Crystal & Symmetry & System & Functional & Remark & Result \\
\hline
NbS(11$\bar{2}$0) surface & P$\bar{6}$m2 & d$_{slab}$ = 4.9 Å & optB88-vdW & - & mean density of states in a window of roughly ±0.2 eV centred on E$_F$ 0.211 states/eV per atom \\
Sn$_3$Y(111) surface & Pm$\bar{3}$m & d$_{slab}$ = 5.3 Å & RPBE & doubtful & mean density of states in a window of roughly ±0.2 eV centred on E$_F$ 0.503 states/eV per atom \\
NiCoSi$_2$ & - & (110)-oriented film, ~9 Å thick ({110} of the parent tetragonal lattice), outermost Co replaced by Au & DFT (r2SCAN) & - & mean density of states in a window of roughly ±0.2 eV centred on E$_F$ 0.266 states/eV per atom \\
orthorhombic Co$_2$Si(001) surface & - & d$_{slab}$ = 3.5 Å & DFT (PBEsol) & - & mean density of states in a window of roughly ±0.2 eV centred on E$_F$ 1.106 states/eV per atom; spin polarization near E$_F$ -64.90 %; largest local magnetic moment (spin contribution) 1.083 Bohr magnetons \\
NiCoMn$_2$P$_2$(100) surface & Pmn2$_1$ & d$_{slab}$ = 5.1 Å & DFT (PBEsol) & - & mean density of states in a window of roughly ±0.2 eV centred on E$_F$ 0.726 states/eV per atom; spin polarization near E$_F$ -10.62 %; largest local magnetic moment (spin contribution) 3.189 Bohr magnetons \\
NbRu2Al & Fm-3m & - & rev-vdW-DF2 & - & mean density of states in a window of roughly ±0.2 eV centred on E$_F$ 0.076 states/eV per atom \\
Ti4CN3 & P4/mmm & (110) surface, 8.5 Å film & DFT (PBEsol) & - & mean density of states in a window of roughly ±0.2 eV centred on E$_F$ 0.369 states/eV per atom \\
PbSnGe$_2$ & R3m & - & DFT (PBE) & - & mean density of states in a window of roughly ±0.2 eV centred on E$_F$ 0.124 states/eV per atom \\